Simulation summary

Within r²SCAN, Si substituting for P (site 4 of 5) in In6P5Sb in P1 (1 in 15) (remark: doubtful: it includes the strain energy of another functional's geometry) is found to have a substitutional energy of 1.71 eV.